DFT results

N5 Sc3 Y2 in #166, -2.25% biaxial strain in the (10-10) plane by PBEsol → lattice constant c 39.18 Å, density 5.294 g/cm³, mean distance to the nearest neighbour 2.257 Å, shortest distance from N to its first shell of neighbours 2.236 Å, longest distance from N to its first shell of neighbours 2.364 Å, strain normal to the (10-10) plane 1.217 %